{"formula": "o-HfO2", "sg": "Pca21", "case": "Sr–Sr complex (Sr_Hf–Sr_Hf), charge 0, spin 1, about C1 symmetry, nucleus: O with 1 O at 2.07 Å, 2 Hf at 2.10 to 2.11 Å and 1 Sr at 2.32 Å, with the most spin", "xc": "DFT-HSE06", "remark": "the electron may be partly the host's own", "Fermi contact hyperfine coupling a_iso of ¹⁷O [MHz]": -29.4, "¹⁷O dipolar hyperfine coupling T (A∥ = a_iso + 2T) [MHz]": -49.4, "e²qQ/h for ¹⁷O [MHz]": -10.1, "ηQ": 0.34, "spin-up minus spin-down electron count in the atom's Voronoi cell [electrons]": 0.615, "s-orbital spin population in the atom's PAW sphere [electrons]": 0.011}